Compound & Space group & System & Method & Remark & Vacuum work function [eV] \\
\hline
ZnNiPd$_{2}$Sc$_{4}$ & R$\bar{3}$m & (11$\bar{2}$0) slab, 9.2 Å thick layer & HSE03 & - & 3.5 \\
CrMo$_{3}$Nb$_{4}$ & P4/mmm & (110) slab, 4.5 Å thick layer & HSE & doubtful & 4.4 \\